Computed values

We ran r2SCAN+SOC on triclinic La2Y3LiS8 [#1] (remark: doubtful: the cell and its end members may not have kept one structure) and found that its energy relative to the composition-weighted average of La5LiS8 and Y5LiS8 in their I-4 forms is 15.13 meV/atom. When tetragonal LaY4LiS8 [#82] is calculated with DFT-PBEsol (remark: doubtful: the cell and its end members may not have kept one structure), the energy relative to the composition-weighted average of La5LiS8 and Y5LiS8 in their I-4 forms is 10.20 meV/atom.